Simulation summary

At the r²SCAN-D4//PBE0-D3(BJ) level, the gas-phase reaction Ta(NtBu)(OiPr)3 → Ta(NtBu)(OH)(OiPr)2 + propene (remark: not checked against measurements) shows a reaction enthalpy change, ΔH_rxn (298 K) of 76.8 kJ mol⁻¹.

According to rev-vdW-DF2, the reaction Rh(acac)(CO)2(g) → Rh(s) + CH2CO(g) + C2H2(g) + 3 CO(g) + 3/2 H2(g) (acac: acetylacetonate) (remark: this method missed its lab check, putting depositions too far uphill) has a ZPE-uncorrected reaction energy (electronic energies only) of 6.89 eV, a reaction free energy at 200 °C with each gas at 1 bar of 2.34 eV, a reaction free energy at 300 °C with each gas at 1 bar of 1.53 eV and a reaction free energy at 400 °C with each gas at 1 bar of 0.72 eV.

At the r²SCAN+rVV10 level, an inhibitor layer of FC6H4NH2 (bound by FC6H4NH2 → C6H5NF* + ½ H2) on bare Ru(0001) (1.57 nm² cell, 0.6 molecules per nm²) shows a fraction of the surface shadowed by the molecules' van der Waals spheres of 0.26, a maximum opening diameter of 7.9 angstrom and a mean height of the topmost atoms of the molecules above the surface of 2.8 angstrom.

At the r²SCAN level, a Ga atom (bonded to 5 O; 2.57 Å from the defect) at interstitial H (charge -1; as a hydroxyl; nearest metals Ga at 2.5 Å, Ga at 2.6 Å, Ga at 2.6 Å, Ga at 2.6 Å and In at 2.6 Å) in amorphous mixed oxide of indium, gallium and zinc in the atomic proportions 1:2:1 (remark: not checked against measurements; a learned potential made the glass; metals trap two of the electrons, and in HSE06 such forms are almost never as stable as charge +1; without the cell's charged background, about 0.2 eV higher per unit of positive charge; with the core hole its sign may differ) shows a ΔE_B(Ga 1s, initial state) with respect to the pristine-film Ga average of -0.14 eV and an initial-state contribution to the Ga 1s binding energy shift, referenced to the same atom with no defect present of -0.04 eV.

According to PBE0-D3(BJ)//ωB97X-D3(BJ), the gas-phase ion-pair formation e⁻ + GeCl3(dmp) → GeCl3⁻ + dmp⁺ (rearranged) + e⁻ (dmp: 3-dimethylaminopropyl) (remark: not checked against measurements) has a 0 K thermochemical threshold energy of 4.57 eV.

According to RPBE on rescaled r²SCAN geometries, an unsupported nanowire of diameter 0.45 nm with its axis along [10-10], made of niobium disilicide in P6₂22, #180 (9 atoms per repeat, as Nb3Si6) (remark: not checked against measurements; partly reconstructed from the ideal cut) has an excess energy with respect to bulk at 0 K of 1.496 eV per atom and an excess energy per unit nominal surface area at 0 K of 1.81 J/m2.

At the r²SCAN-D4//ωB97X-D3(BJ) level, gaseous Hf(NEt2)⁺ (singlet, cation of: (diethylamido)hafnium) shows a relative electronic energy of the triplet (singlet = 0) of 0.17 eV.

At the HISS level, Rh on Si's site in diamond cubic Si in Fd-3m (net spin 0 μB at charge +1 and 1 μB at charge 0) (remark: from an extrapolated curve; such barriers missed their lab check, and real ones can be far lower) shows a height of the crossing point above the initial-state minimum in the configuration coordinate diagram, electron capture at q = +1 of 0.43 eV.

According to r²SCAN-D4//ωB97X-D3(BJ), the gas-phase ligand exchange Ni(CH2CHCH2)Cp + Al(CH3)2Cl → NiCpCl + Al(CH2CHCH2)(CH3)2 (remark: not checked against measurements; spin-contaminated) has a singlet TS enthalpy at 298 K with respect to the isolated reactants (step 1 of 2) of 18.8 kJ mol⁻¹.

According to GGA-PBEsol, the (1 3 2) facet of iridium in Fm-3m, #225 (unreconstructed, vicinal to (111)) (remark: not checked against measurements) has a workfunction of 5.17 eV. In the lab, Ir (fcc, Fm-3m) shows a work function of 5.27 eV.

At the PBE0-D3(BJ)//ωB97X-D3(BJ) level, the gas-phase dissociative electron attachment e⁻ + Mo(CO)4(OH2) → Mo(CO)3(OH2)⁻ + CO (remark: not checked against measurements) shows a 0 K thermochemical threshold energy of 0.67 eV.

According to LAK ΔSCF on r²SCAN geometries, an O atom (neighbours Zn at 1.99 Å (which has 4 O), In at 2.15 Å (4 O), In at 2.18 Å (5 O), In at 2.34 Å (6 O); 1.94 Å from the defect) at an O vacancy (charge +2; the missing O was bonded to 2 In and 2 Zn; nearest metals Zn at 2.0 Å, In at 2.2 Å, In at 2.5 Å, Zn at 2.6 Å and Ga at 3.1 Å) in InGaZnO₄ in the amorphous phase (remark: not checked against measurements; a learned potential made the glass; includes a lasting rearrangement of the glass; without the cell's charged background, about 0.2 eV higher per unit of positive charge) has an O 1s chemical shift in binding energy, referenced to the average of all O sites in the defect-free film of 0.34 eV.

According to PBE0-D3(BJ)//ωB97X-D3(BJ), the gas-phase addition WOF4 + BH3 → WH(BH2O)F4 (remark: not checked against measurements) has an enthalpy change from reactants to products at 298 K of -27.2 kJ mol⁻¹.

According to HSE06 on r²SCAN geometries, an O atom (bonded to 3 In; to 3 In and 1 Zn without the defect; 3.00 Å from the defect) at an O vacancy (charge 0; the missing O was bonded to 3 In; nearest metals In at 1.3 Å, In at 1.9 Å, In at 2.5 Å, In at 3.6 Å and In at 3.6 Å) in amorphous In-Ga-Zn oxide (In:Ga:Zn = 10:1:1) (remark: such values missed their lab check; a learned potential made the glass; includes a lasting rearrangement of the glass) has a ¹⁷O quadrupolar coupling constant C_Q of 4.85 MHz.

At the r²SCAN level, Y-doped monoclinic ZrO₂ (P21/c) with Y on 6.25% of cation sites and charge-compensating vacancies on 1.56% of O sites (clamped to the polar phase's (111) plane at +1% biaxial strain, in its own lowest orientation, one quasi-random Zr30Y2O63 cell) (remark: not checked against measurements) shows a mean static dielectric constant at fixed strain of 21.1, a static permittivity normal to the film at fixed strain, with its long axis at about 55° to the film's normal, its twofold axis at about 55° to the film's normal and the normal within its obtuse angle of 22.2, an average high-frequency dielectric constant ε_∞ of 4.93, a smallest principal component of the clamped static dielectric tensor of 18.7, an intermediate principal value of the clamped static dielectric tensor of 21.8 and a largest principal static dielectric constant at fixed strain of 22.8.

According to LDA, wurtzite AlN with Mg on 25% of the cation sites and Ti on 25% of the cation sites (stress-free, one quasi-random Al24Mg12Ti12N48 cell) (remark: not checked against measurements) has a cell parameter a of 3.213 angstrom and a c-axis lattice constant of 4.950 angstrom.